DFT results

zinc-blende GeSi, Ir substitutional on Si, ordered model, q = +1, n_def = 1×10²⁰ cm⁻³, without phonon-carrier scattering
functional: HSE06 (partly with r²SCAN force constants) + T-matrix and Boltzmann transport
remark: the same calculation in r2SCAN missed its lab check on dopants that give free carriers; from a small supercell, whose images affect the defect strongly; the real, disordered material conducts heat much less well
lattice thermal conductivity reduction at room temperature: 69 %
additional thermal resistivity at room temperature: 17 m K/kW